Relaxed structures from a DFT study of interstitial O near the interface of amorphous Al2O3 on bixbyite In2O3(001)

They can include metastable forms and reference structures, such as a clean host or a free molecule. Learned potentials proposed many of the starting structures, and made any amorphous part.

A periodic cell (Al44In48O139, net moment 2 μB), relaxed in r2SCAN:
231
Lattice="10.1571 0 0 0 10.1571 0 0 0 26.5713" pbc="T T T"
O 1.993 4.515 0.206
O 3.897 9.492 0.327
In 2.722 7.765 0.935
In 7.934 2.76 1.034
In 0.15 5.063 0.955
In 7.588 7.793 1.105
In 0.229 9.832 1.057
In 5.285 0.597 1.242
In 2.709 2.798 1.208
In 5.462 5.375 1.302
O 9.303 1.279 2.073
O 1.253 6.46 2.114
O 6.321 9.14 2.132
O 4.154 4.048 2.201
O 4.059 6.786 2.332
O 1.741 9.175 2.4
O 3.671 1.363 2.539
O 6.757 3.872 2.476
O 8.972 4.228 2.486
O 6.861 6.434 2.54
O 9.099 8.673 2.45
O 6.48 1.648 2.724
O 1.38 3.64 2.67
In 7.873 0.093 3.347
In 2.673 5.263 3.309
In 0.483 7.749 3.644
In 10.013 2.651 3.702
In 5.528 7.769 3.671
In 4.917 2.723 3.788
In 2.682 0.154 3.986
In 7.738 5.172 4.081
O 1.367 1.692 4.841
O 9.1 6.787 4.794
O 4.008 8.721 4.763
O 8.77 1.251 4.882
O 3.645 4.152 4.912
O 1.723 6.354 4.872
O 6.803 9.173 4.862
O 6.392 3.615 5.016
O 6.304 6.409 5.237
O 1.254 9.103 5.199
O 4.097 1.33 5.281
O 9.184 4.003 5.254
In 0.166 0.472 6.241
In 2.693 2.699 6.238
In 0.146 5.571 6.213
In 2.669 7.77 6.218
In 7.755 7.75 6.213
In 5.229 9.96 6.216
In 7.784 2.666 6.288
In 5.217 4.887 6.3
O 6.333 1.331 7.223
O 1.255 4.037 7.205
O 4.088 6.434 7.213
O 9.182 9.098 7.184
O 3.638 9.197 7.55
O 1.72 1.272 7.591
O 6.805 4.106 7.631
O 8.729 6.338 7.56
O 1.331 6.806 7.643
O 6.407 8.721 7.625
O 9.122 1.696 7.667
O 4.013 3.652 7.702
In 7.744 0.136 8.424
In 2.667 5.238 8.447
In 0.5 2.692 8.778
In 5.571 2.693 8.812
In 4.858 7.784 8.765
In 9.947 7.767 8.768
In 2.677 0.154 9.117
In 7.771 5.238 9.126
O 4.011 1.721 9.947
O 9.117 3.647 9.887
O 6.41 6.818 9.853
O 1.325 8.746 9.895
O 8.72 9.194 9.948
O 6.792 1.262 9.969
O 1.709 4.116 9.993
O 3.626 6.373 9.976
O 6.366 4.053 10.349
O 9.193 6.425 10.345
O 4.085 9.142 10.329
O 1.249 1.35 10.367
In 5.188 0.522 11.347
In 7.782 2.698 11.301
In 0.135 4.865 11.317
In 5.242 5.6 11.298
In 2.675 7.812 11.311
In 7.722 7.783 11.296
In 0.116 9.985 11.317
In 2.673 2.67 11.361
O 4.127 4.027 12.181
O 6.276 9.123 12.247
O 1.226 6.421 12.347
O 9.177 1.36 12.389
O 6.796 6.361 12.622
O 6.416 1.804 12.657
O 8.747 4.112 12.656
O 4.021 6.869 12.696
O 9.091 8.758 12.656
O 1.676 9.18 12.675
O 1.349 3.638 12.764
O 3.615 1.294 12.858
In 7.67 0.122 13.442
In 2.724 5.264 13.388
In 0.397 7.728 13.815
In 4.913 2.734 13.87
In 9.981 2.724 13.934
In 5.506 7.744 13.944
In 7.864 5.308 14.164
In 2.554 0.058 14.296
O 3.807 4.247 14.822
O 8.911 6.982 14.887
O 6.971 8.961 14.899
O 4.148 9.032 15.016
O 1.057 1.409 15.093
O 6.707 3.568 15.092
O 8.673 1.123 15.21
O 5.787 1.238 15.217
O 2.118 6.29 15.248
O 6.092 6.145 15.264
O 9.332 4.163 15.351
O 1.098 8.901 15.458
Al 7.241 1.996 15.791
Al 7.995 8.076 15.961
Al 4.767 0.131 16.102
Al 10.129 0.176 16.105
O 3.333 1.159 16.283
Al 6.021 4.737 16.265
Al 3.048 4.934 16.29
O 1.594 3.873 16.428
Al 1.907 2.091 16.738
Al 0.048 4.778 16.734
Al 1.669 7.316 16.67
O 9.129 9.065 16.938
O 4.624 4.091 17.126
O 0.113 6.51 17.213
O 7.464 4.872 17.39
O 7.058 7.602 17.364
O 0.617 1.082 17.542
O 7.299 2.053 17.556
O 2.858 6.135 17.639
O 5.572 9.887 17.59
O 1.456 8.512 18.032
O 9.76 3.938 18.331
Al 7.995 3.466 18.412
Al 7.58 6.314 18.403
Al 9.86 8.129 18.37
O 2.442 2.777 18.479
Al 4.163 3.199 18.563
Al 5.848 8.293 18.578
Al 6.511 0.804 18.717
O 4.135 8.009 18.991
Al 0.745 0.699 19.278
O 5.005 1.81 19.377
Al 1.088 3.583 19.37
Al 3.39 6.245 19.39
O 6.181 6.58 19.382
Al 2.586 8.718 19.365
O 8.886 6.95 19.454
O 6.811 9.394 19.608
O 9.735 9.527 19.626
O 6.908 3.899 19.703
O 4.27 4.572 19.654
O 2.447 0.271 19.768
O 7.712 1.436 20.032
O 0.295 2.184 20.179
O 1.871 4.845 20.31
O 2.098 7.307 20.292
Al 5.93 5.302 20.581
Al 8.223 9.828 20.669
Al 3.928 1.011 20.767
Al 6.481 2.559 20.903
O 4.284 6.269 21.218
Al 8.559 6.785 21.256
Al 3.671 4.25 21.421
O 3.099 2.476 21.51
Al 9.26 2.266 21.566
Al 1.653 6.168 21.643
O 5.537 1.207 21.72
O 7.302 5.671 21.707
O 5.435 3.939 21.771
O 7.891 8.366 21.816
O 3.728 9.492 21.766
O 9.149 0.538 22.028
O 10.043 6.118 22.003
O 7.758 2.963 22.076
Al 3.988 7.722 22.203
O 0.149 3.384 22.514
O 2.507 4.677 22.739
Al 1.827 2.841 22.803
O 1.48 0.958 22.919
O 2.389 7.359 22.865
Al 6.928 4.256 23.05
Al 2.924 10.147 23.194
Al 10.154 0.07 23.397
Al 9.933 4.953 23.396
Al 6.942 8.277 23.366
Al 5.731 1.171 23.461
O 5.206 7.77 23.501
O 0.095 8.564 23.95
O 6.902 10.02 23.998
O 4.108 0.915 24.109
O 6.168 2.721 24.114
O 8.411 4.658 24.149
O 6.102 5.426 24.111
O 7.925 7.342 24.463
O 1.699 3.106 24.584
O 0.843 5.852 24.562
Al 1.749 7.714 24.551
O 2.474 9.371 24.661
O 9.503 1.057 24.787
Al 4.83 6.376 24.895
Al 2.345 4.844 25.068
O 4.115 4.599 25.258
Al 7.441 5.702 25.304
Al 7.928 0.371 25.38
O 3.138 6.837 25.443
Al 9.428 7.759 25.383
Al 5.293 3.314 25.504
Al 0.496 2.246 25.558
Al 3.246 0.488 25.733
O 6.001 6.739 26.311
O 0.871 8.059 26.321
O 8.611 9.159 26.299
O 4.269 2.044 26.416
O 6.613 4.154 26.441
O 1.615 1.179 26.53
O 6.973 1.216 26.541
O 9.64 3.27 26.516
O 8.792 6.339 26.546

A periodic cell (Al44In48O139, charge -2), relaxed in r2SCAN:
231
Lattice="10.1571 0 0 0 10.1571 0 0 0 26.5713" pbc="T T T"
O 9.506 3.247 0.008
O 1.868 4.451 0.205
O 3.874 9.505 0.326
In 0.08 5.018 1.048
In 2.723 7.78 0.975
In 7.6 7.821 1.106
In 0.233 9.869 1.091
In 2.673 2.773 1.237
In 5.306 0.58 1.26
In 7.783 2.853 1.285
In 5.502 5.402 1.398
O 9.341 1.273 2.126
O 4.009 4.12 2.084
O 1.26 6.465 2.111
O 6.302 9.103 2.102
O 4.063 6.832 2.373
O 1.758 9.192 2.42
O 3.703 1.373 2.538
O 9.025 4.221 2.544
O 9.129 8.681 2.454
O 6.491 4.017 2.577
O 6.934 6.561 2.584
O 6.521 1.52 2.732
O 1.456 3.579 2.752
In 2.676 5.249 3.296
In 7.884 0.083 3.352
In 5.045 2.811 3.642
In 0.493 7.745 3.646
In 10.03 2.671 3.706
In 5.559 7.781 3.668
In 2.728 0.181 3.989
In 7.705 5.099 3.984
O 9.13 6.777 4.808
O 4.039 8.725 4.788
O 8.8 1.225 4.922
O 1.385 1.677 4.873
O 3.71 4.16 4.894
O 1.748 6.341 4.883
O 6.832 9.162 4.888
O 6.416 3.542 5.106
O 1.287 9.09 5.212
O 4.146 1.34 5.267
O 9.194 3.991 5.302
O 6.329 6.381 5.251
In 0.195 0.458 6.235
In 2.751 2.701 6.184
In 0.157 5.556 6.188
In 7.773 7.715 6.19
In 2.699 7.757 6.2
In 5.259 9.973 6.194
In 7.828 2.643 6.304
In 5.253 4.862 6.285
O 1.293 4.031 7.205
O 4.114 6.417 7.225
O 9.206 9.084 7.199
O 6.356 1.306 7.269
O 1.757 1.276 7.604
O 8.754 6.33 7.587
O 6.434 8.701 7.634
O 3.664 9.184 7.564
O 9.148 1.671 7.711
O 4.034 3.639 7.717
O 6.83 4.087 7.682
O 1.359 6.797 7.653
In 7.764 0.111 8.419
In 2.692 5.226 8.425
In 4.879 7.774 8.746
In 0.535 2.688 8.756
In 5.595 2.681 8.806
In 9.967 7.754 8.751
In 2.7 0.147 9.105
In 7.792 5.229 9.132
O 9.148 3.634 9.904
O 6.42 6.809 9.871
O 1.337 8.739 9.904
O 6.816 1.242 9.996
O 4.035 1.716 9.966
O 1.735 4.114 10.004
O 3.64 6.361 9.986
O 8.736 9.181 9.966
O 4.1 9.133 10.342
O 1.269 1.342 10.382
O 6.384 4.041 10.384
O 9.207 6.419 10.368
In 5.208 0.514 11.342
In 7.799 2.684 11.298
In 0.151 4.853 11.31
In 5.251 5.593 11.292
In 2.689 7.803 11.301
In 7.736 7.774 11.294
In 0.129 9.974 11.309
In 2.685 2.663 11.355
O 4.137 4.021 12.197
O 6.287 9.113 12.26
O 9.193 1.348 12.403
O 1.235 6.411 12.353
O 6.799 6.36 12.634
O 6.433 1.795 12.678
O 8.757 4.104 12.666
O 4.025 6.864 12.707
O 9.101 8.752 12.669
O 1.684 9.164 12.684
O 1.362 3.63 12.776
O 3.62 1.29 12.873
In 7.684 0.112 13.443
In 2.731 5.26 13.388
In 0.403 7.715 13.817
In 4.915 2.731 13.868
In 9.984 2.723 13.932
In 5.512 7.744 13.942
In 7.859 5.3 14.164
In 2.551 0.053 14.296
O 3.806 4.248 14.834
O 8.907 6.975 14.892
O 6.972 8.961 14.908
O 4.145 9.027 15.022
O 1.048 1.401 15.098
O 6.696 3.566 15.102
O 8.664 1.118 15.222
O 5.769 1.238 15.234
O 2.099 6.289 15.248
O 6.086 6.144 15.272
O 9.318 4.153 15.355
O 1.09 8.896 15.466
Al 7.23 1.99 15.795
Al 7.99 8.066 15.968
Al 4.753 0.125 16.112
Al 10.119 0.169 16.109
O 3.316 1.147 16.292
Al 6.006 4.737 16.272
Al 3.03 4.93 16.293
O 1.577 3.866 16.42
Al 1.893 2.085 16.744
Al 0.03 4.772 16.735
Al 1.649 7.311 16.678
O 9.122 9.058 16.944
O 4.609 4.09 17.138
O 0.093 6.501 17.216
O 7.449 4.873 17.397
O 7.05 7.599 17.371
O 0.603 1.077 17.545
O 7.28 2.048 17.559
O 2.829 6.128 17.636
O 5.558 9.879 17.597
O 1.441 8.503 18.043
O 9.734 3.928 18.32
Al 7.971 3.46 18.419
Al 7.573 6.314 18.416
Al 9.845 8.135 18.389
O 2.422 2.779 18.473
Al 4.144 3.196 18.576
Al 5.826 8.281 18.592
Al 6.487 0.8 18.729
O 4.11 7.995 18.983
Al 0.729 0.703 19.287
O 4.979 1.799 19.374
Al 1.064 3.592 19.362
Al 3.289 6.205 19.414
O 6.172 6.582 19.385
Al 2.579 8.723 19.378
O 8.874 6.96 19.466
O 6.793 9.392 19.614
O 9.712 9.536 19.628
O 6.881 3.898 19.702
O 4.242 4.564 19.668
O 2.431 0.279 19.76
O 7.687 1.44 20.033
O 0.273 2.192 20.168
O 1.827 4.921 20.209
O 2.069 7.34 20.319
Al 5.912 5.319 20.595
Al 8.203 9.833 20.689
Al 3.914 1.011 20.785
Al 6.47 2.568 20.921
O 4.267 6.273 21.22
Al 8.542 6.8 21.283
Al 3.687 4.244 21.441
O 3.083 2.488 21.498
Al 9.246 2.276 21.575
O 5.525 1.218 21.729
O 7.292 5.672 21.699
Al 1.637 6.179 21.666
O 5.431 3.945 21.775
O 7.868 8.382 21.83
O 3.704 9.502 21.757
O 9.141 0.549 22.026
O 10.027 6.132 22.009
O 7.743 2.968 22.085
Al 3.98 7.728 22.222
O 0.129 3.416 22.469
O 2.457 4.687 22.649
Al 1.795 2.857 22.802
O 1.464 0.973 22.9
O 2.384 7.37 22.88
Al 6.916 4.258 23.086
Al 2.9 10.152 23.198
Al 10.136 0.098 23.424
Al 9.925 4.964 23.413
Al 6.928 8.312 23.41
Al 5.715 1.191 23.484
O 5.198 7.804 23.501
O 0.08 8.588 23.951
O 6.898 10.061 24.024
O 4.081 0.935 24.09
O 6.134 2.753 24.113
O 6.088 5.454 24.106
O 8.399 4.673 24.151
O 0.848 5.876 24.538
O 7.916 7.358 24.473
O 1.609 3.154 24.561
Al 1.734 7.726 24.581
O 2.464 9.382 24.663
O 9.486 1.108 24.774
Al 4.808 6.348 24.94
Al 2.299 4.864 25.138
O 4.067 4.582 25.208
Al 7.413 5.698 25.347
Al 7.919 0.455 25.427
Al 9.409 7.793 25.404
Al 5.276 3.322 25.545
O 3.113 6.826 25.47
Al 0.431 2.314 25.616
Al 3.232 0.514 25.747
O 5.975 6.739 26.319
O 0.864 8.083 26.319
O 8.607 9.21 26.299
O 4.24 2.041 26.401
O 6.591 4.19 26.435
O 1.586 1.203 26.514
O 8.786 6.361 26.544
O 6.949 1.304 26.558

A periodic cell (Al44In48O139, charge -1, net moment 1 μB), relaxed in r2SCAN:
231
Lattice="10.1571 0 0 0 10.1571 0 0 0 26.5713" pbc="T T T"
O 6.511 4.048 0.098
O 1.964 4.509 0.232
O 3.898 9.453 0.311
In 2.686 7.753 0.948
In 7.894 2.693 1.111
In 0.102 4.951 1.08
In 7.613 7.758 1.139
In 0.224 9.824 1.054
In 5.298 0.567 1.228
In 2.721 2.789 1.201
In 5.364 5.444 1.259
O 9.335 1.236 2.064
O 1.222 6.425 2.131
O 6.317 9.098 2.119
O 4.213 4.035 2.201
O 4.019 6.787 2.335
O 1.734 9.152 2.379
O 3.656 1.331 2.461
O 8.763 4.131 2.466
O 6.81 6.345 2.514
O 9.087 8.654 2.45
O 6.526 1.742 2.588
O 1.386 3.629 2.647
In 7.836 0.122 3.324
In 2.679 5.21 3.34
In 0.48 7.741 3.642
In 4.943 2.688 3.724
In 10.036 2.651 3.683
In 5.532 7.772 3.685
In 2.687 0.141 3.95
In 7.815 5.228 4.048
O 8.796 1.268 4.826
O 1.41 1.679 4.841
O 6.479 3.692 4.786
O 9.114 6.798 4.805
O 4.002 8.705 4.762
O 6.804 9.185 4.842
O 3.676 4.084 4.92
O 1.72 6.314 4.866
O 4.167 1.293 5.091
O 9.254 4.027 5.226
O 6.325 6.433 5.228
O 1.245 9.084 5.167
In 0.151 0.473 6.209
In 7.84 2.729 6.208
In 5.231 4.881 6.232
In 0.174 5.544 6.244
In 2.657 7.722 6.175
In 7.745 7.772 6.215
In 5.22 10.017 6.246
In 2.809 2.523 6.339
O 6.538 1.352 7.061
O 1.315 4.001 7.209
O 4.096 6.409 7.187
O 9.183 9.097 7.166
O 6.794 4.107 7.545
O 1.569 1.216 7.612
O 9.125 1.75 7.642
O 8.726 6.342 7.552
O 1.324 6.784 7.645
O 6.384 8.752 7.62
O 3.525 9.036 7.569
O 4.141 1.062 7.705
O 4.05 3.7 7.702
In 7.779 0.174 8.378
In 2.68 5.226 8.44
In 5.535 2.588 8.734
In 0.489 2.703 8.771
In 4.85 7.783 8.75
In 9.96 7.782 8.759
In 2.727 0.243 9.117
In 7.744 5.227 9.082
O 6.407 6.824 9.836
O 6.785 1.257 9.933
O 9.106 3.67 9.882
O 1.325 8.774 9.896
O 8.72 9.216 9.928
O 1.696 4.148 10.014
O 3.626 6.384 9.973
O 4.037 1.842 10.161
O 6.347 4.049 10.289
O 9.178 6.441 10.33
O 4.093 9.178 10.322
O 1.258 1.388 10.39
In 7.759 2.715 11.264
In 0.123 4.896 11.306
In 5.244 5.598 11.271
In 2.679 7.846 11.287
In 7.716 7.802 11.262
In 0.122 10.006 11.29
In 5.184 0.548 11.367
In 2.647 2.716 11.424
O 4.136 4.077 12.23
O 6.279 9.142 12.247
O 1.227 6.447 12.345
O 9.175 1.38 12.379
O 8.737 4.123 12.647
O 6.794 6.38 12.607
O 9.086 8.777 12.636
O 6.429 1.824 12.666
O 4.022 6.912 12.686
O 1.674 9.203 12.68
O 1.342 3.691 12.806
O 3.603 1.329 12.944
In 7.681 0.139 13.427
In 2.738 5.314 13.398
In 0.39 7.759 13.791
In 9.97 2.738 13.924
In 4.917 2.764 13.876
In 5.512 7.768 13.926
In 7.867 5.329 14.147
In 2.554 0.065 14.308
O 3.843 4.306 14.846
O 8.917 7 14.883
O 6.975 8.984 14.895
O 4.148 9.035 15.037
O 1.051 1.426 15.105
O 6.711 3.584 15.093
O 8.671 1.137 15.213
O 5.778 1.26 15.237
O 6.117 6.176 15.265
O 2.114 6.303 15.26
O 9.331 4.179 15.35
O 1.092 8.911 15.463
Al 7.239 2.01 15.791
Al 7.989 8.085 15.954
Al 4.764 0.143 16.11
Al 10.122 0.19 16.104
Al 6.008 4.756 16.248
O 3.329 1.161 16.317
Al 3.047 4.953 16.299
O 1.599 3.885 16.436
Al 1.901 2.099 16.738
Al 0.052 4.793 16.726
Al 1.665 7.339 16.662
O 9.125 9.075 16.938
O 4.631 4.103 17.141
O 0.113 6.524 17.216
O 7.452 4.884 17.391
O 7.061 7.615 17.369
O 0.611 1.092 17.547
O 7.305 2.062 17.561
O 2.86 6.15 17.646
O 5.577 9.897 17.597
O 1.457 8.524 18.035
O 9.757 3.951 18.325
Al 7.994 3.484 18.405
Al 7.58 6.323 18.401
Al 9.859 8.135 18.364
O 2.441 2.78 18.484
Al 4.162 3.198 18.563
Al 5.852 8.303 18.581
Al 6.518 0.812 18.719
O 4.141 8.016 18.995
Al 0.75 0.703 19.277
O 5.012 1.815 19.383
Al 1.085 3.59 19.362
Al 3.393 6.245 19.393
O 6.189 6.586 19.392
Al 2.59 8.721 19.365
O 8.889 6.952 19.454
O 6.816 9.402 19.611
O 9.738 9.53 19.623
O 6.925 3.906 19.717
O 4.275 4.567 19.661
O 2.451 0.273 19.773
O 7.717 1.44 20.042
O 0.295 2.189 20.173
O 1.869 4.855 20.291
O 2.105 7.312 20.292
Al 5.94 5.308 20.594
Al 8.232 9.83 20.668
Al 3.937 1.013 20.771
Al 6.488 2.563 20.911
O 4.295 6.271 21.212
Al 8.565 6.78 21.256
Al 3.681 4.242 21.419
O 3.105 2.475 21.512
Al 9.263 2.265 21.563
Al 1.658 6.163 21.638
O 5.543 1.218 21.731
O 7.306 5.674 21.728
O 5.444 3.942 21.784
O 7.899 8.366 21.803
O 3.742 9.492 21.762
O 9.167 0.536 22.021
O 10.048 6.113 22
O 7.761 2.952 22.096
Al 3.994 7.721 22.197
O 0.153 3.387 22.502
O 2.511 4.676 22.716
Al 1.832 2.85 22.811
O 1.493 0.966 22.923
O 2.398 7.354 22.853
Al 6.936 4.234 23.08
Al 2.935 10.149 23.19
Al 6.95 8.286 23.348
Al 0.011 0.071 23.396
Al 9.952 4.95 23.401
Al 5.74 1.182 23.476
O 5.224 7.743 23.488
O 0.108 8.565 23.942
O 6.912 10.017 23.975
O 4.117 0.909 24.104
O 6.171 2.731 24.149
O 8.429 4.661 24.164
O 6.126 5.394 24.157
O 7.954 7.358 24.432
O 0.855 5.868 24.548
Al 1.757 7.703 24.538
O 1.674 3.134 24.587
O 2.494 9.351 24.642
O 9.504 1.054 24.771
Al 4.837 6.357 24.888
Al 2.341 4.862 25.117
O 4.122 4.584 25.295
Al 7.487 5.775 25.275
Al 7.94 0.352 25.369
O 3.141 6.807 25.428
Al 9.452 7.759 25.388
Al 0.484 2.246 25.567
Al 5.29 3.277 25.568
Al 3.244 0.467 25.737
O 6.024 6.737 26.279
O 0.888 8.059 26.306
O 8.62 9.143 26.293
O 4.243 2.008 26.397
O 1.61 1.161 26.503
O 6.955 1.186 26.495
O 9.602 3.228 26.535
O 8.798 6.334 26.538

A periodic cell (Al44In48O139, charge -1, net moment 1 μB), relaxed in r2SCAN:
231
Lattice="10.1571 0 0 0 10.1571 0 0 0 26.5713" pbc="T T T"
O 6.457 4.023 0.138
O 1.86 4.46 0.186
O 3.873 9.474 0.325
In 0.059 4.98 1.046
In 2.717 7.75 0.957
In 7.578 7.87 1.065
In 0.229 9.846 1.076
In 5.273 0.592 1.239
In 7.841 2.718 1.173
In 2.616 2.76 1.202
In 5.494 5.374 1.483
O 9.321 1.261 2.107
O 3.995 4.051 2.07
O 1.227 6.446 2.108
O 6.295 9.155 2.136
O 4.06 6.803 2.375
O 9.101 8.701 2.45
O 1.749 9.169 2.408
O 3.634 1.335 2.525
O 8.823 4.172 2.456
O 6.952 6.577 2.518
O 6.501 1.701 2.623
O 1.346 3.624 2.681
In 7.827 0.136 3.334
O 6.165 4.368 3.318
In 2.652 5.237 3.286
In 0.5 7.772 3.627
In 4.866 2.723 3.68
In 9.972 2.68 3.691
In 5.561 7.774 3.683
In 2.681 0.152 3.999
In 7.86 5.302 4.008
O 1.341 1.702 4.848
O 9.15 6.849 4.826
O 4.032 8.713 4.779
O 8.766 1.26 4.902
O 3.615 4.145 4.899
O 1.731 6.356 4.869
O 6.815 9.194 4.881
O 6.244 3.308 5.196
O 1.273 9.102 5.213
O 4.07 1.307 5.27
O 9.156 4.051 5.266
O 6.369 6.413 5.287
In 0.177 0.474 6.231
In 2.701 2.699 6.213
In 5.224 4.875 6.23
In 0.172 5.585 6.218
In 2.695 7.76 6.204
In 7.766 7.769 6.234
In 5.24 9.983 6.211
In 7.845 2.664 6.325
O 1.26 4.038 7.213
O 4.112 6.42 7.206
O 9.201 9.108 7.206
O 6.35 1.319 7.267
O 1.737 1.276 7.601
O 6.826 4.116 7.633
O 8.76 6.351 7.58
O 6.421 8.731 7.646
O 3.654 9.189 7.559
O 9.148 1.688 7.701
O 4.024 3.65 7.695
O 1.362 6.81 7.656
In 7.756 0.133 8.44
In 2.695 5.23 8.433
In 0.528 2.693 8.781
In 5.585 2.701 8.795
In 4.872 7.778 8.751
In 9.971 7.77 8.77
In 2.698 0.155 9.111
In 7.787 5.243 9.12
O 9.137 3.649 9.895
O 6.424 6.821 9.861
O 1.339 8.75 9.905
O 6.81 1.266 9.991
O 4.03 1.726 9.953
O 1.733 4.121 10.002
O 3.642 6.372 9.977
O 8.737 9.194 9.967
O 4.101 9.143 10.336
O 1.269 1.35 10.381
O 6.381 4.056 10.352
O 9.206 6.428 10.359
In 5.206 0.525 11.343
In 7.795 2.701 11.3
In 0.15 4.865 11.314
In 5.255 5.602 11.292
In 2.692 7.813 11.307
In 7.736 7.783 11.299
In 0.131 9.986 11.321
In 2.69 2.671 11.36
O 4.144 4.028 12.189
O 1.239 6.42 12.35
O 6.289 9.124 12.256
O 9.19 1.36 12.399
O 6.804 6.363 12.628
O 6.432 1.806 12.671
O 8.759 4.113 12.661
O 4.032 6.87 12.7
O 9.102 8.76 12.669
O 1.688 9.174 12.682
O 1.363 3.639 12.77
O 3.627 1.295 12.866
In 7.681 0.122 13.447
In 2.736 5.265 13.386
In 0.406 7.723 13.817
In 4.922 2.733 13.872
In 9.991 2.726 13.933
In 5.516 7.746 13.943
In 7.867 5.305 14.165
In 2.562 0.057 14.296
O 3.814 4.248 14.827
O 8.914 6.978 14.891
O 6.977 8.961 14.907
O 4.154 9.029 15.02
O 1.059 1.405 15.093
O 6.709 3.569 15.101
O 8.676 1.121 15.221
O 5.789 1.238 15.23
O 2.117 6.288 15.246
O 6.097 6.146 15.27
O 9.33 4.158 15.354
O 1.102 8.898 15.462
Al 7.245 1.996 15.799
Al 7.996 8.069 15.968
Al 4.77 0.127 16.108
Al 10.131 0.169 16.106
O 3.334 1.153 16.281
Al 6.02 4.739 16.271
Al 3.045 4.929 16.29
O 1.591 3.867 16.421
Al 1.908 2.086 16.736
Al 0.047 4.775 16.733
Al 1.67 7.313 16.672
O 9.133 9.057 16.941
O 4.623 4.088 17.131
O 0.113 6.505 17.213
O 7.456 4.872 17.405
O 7.057 7.598 17.374
O 0.621 1.076 17.54
O 7.296 2.055 17.565
O 2.848 6.125 17.635
O 5.569 9.885 17.599
O 1.462 8.505 18.036
O 9.753 3.933 18.323
Al 7.991 3.466 18.425
Al 7.584 6.315 18.417
Al 9.866 8.125 18.377
O 2.441 2.774 18.471
Al 4.161 3.195 18.569
Al 5.845 8.287 18.593
Al 6.506 0.808 18.726
O 4.133 7.987 18.987
Al 0.751 0.697 19.278
O 5.005 1.806 19.377
Al 1.085 3.584 19.359
Al 3.328 6.206 19.405
O 6.202 6.591 19.413
Al 2.597 8.714 19.371
O 8.895 6.948 19.46
O 6.811 9.404 19.611
O 9.735 9.528 19.617
O 6.921 3.907 19.729
O 4.275 4.56 19.664
O 2.453 0.27 19.762
O 7.714 1.45 20.044
O 0.292 2.185 20.165
O 1.864 4.894 20.23
O 2.088 7.325 20.307
Al 5.933 5.316 20.611
Al 8.229 9.825 20.67
Al 3.931 1.009 20.774
Al 6.481 2.569 20.927
O 4.28 6.258 21.222
Al 8.555 6.783 21.268
Al 3.691 4.243 21.432
O 3.095 2.482 21.49
Al 9.24 2.261 21.553
O 5.53 1.226 21.733
O 7.301 5.673 21.742
Al 1.653 6.168 21.651
O 5.441 3.944 21.797
O 7.887 8.37 21.805
O 3.737 9.486 21.755
O 9.16 0.533 22.009
O 10.042 6.117 21.997
O 7.743 2.942 22.12
Al 3.998 7.712 22.217
O 0.13 3.395 22.468
O 2.47 4.673 22.67
Al 1.805 2.842 22.782
O 1.486 0.957 22.89
O 2.402 7.352 22.87
Al 6.926 4.234 23.114
Al 2.926 10.143 23.184
Al 0.004 0.073 23.387
Al 9.942 4.951 23.395
Al 6.932 8.309 23.358
Al 5.723 1.201 23.483
O 5.221 7.755 23.498
O 0.109 8.57 23.935
O 6.9 10.044 23.974
O 4.096 0.922 24.095
O 6.147 2.744 24.175
O 8.423 4.682 24.172
O 6.119 5.406 24.183
O 7.937 7.395 24.448
O 0.858 5.872 24.529
O 1.629 3.124 24.551
Al 1.761 7.705 24.558
O 2.484 9.361 24.643
O 9.49 1.075 24.739
Al 4.821 6.317 24.964
Al 2.3 4.838 25.108
O 4.069 4.564 25.226
Al 7.479 5.811 25.287
Al 7.928 0.403 25.363
Al 9.454 7.787 25.387
O 3.135 6.82 25.472
Al 0.438 2.271 25.564
Al 5.242 3.285 25.595
Al 3.228 0.476 25.734
O 6.02 6.689 26.341
O 0.886 8.079 26.312
O 8.632 9.193 26.275
O 4.196 1.999 26.407
O 1.568 1.168 26.503
O 6.94 1.196 26.513
O 9.529 3.214 26.534
O 8.803 6.369 26.523
